Calculated properties

Formula	Case	Theory	Remark	Aluminum-27 A-tensor principal value closest to zero [MHz]	²⁷Al principal hyperfine constant A$_{ii}$ (middle in magnitude) [MHz]	Largest-magnitude principal value of the ²⁷Al hyperfine tensor [MHz]
alpha-Al$_2$O$_3$	vacancy–La complex (V$_{O}$–La$_{Al}$), charge -1, spin 1/2, about C1 symmetry, nucleus: Al with 5 O at 1.85 to 2.08 Å, 2.85 Å from the atom with the most spin	HSE06	the isotropic part lacks core polarization	221	223	250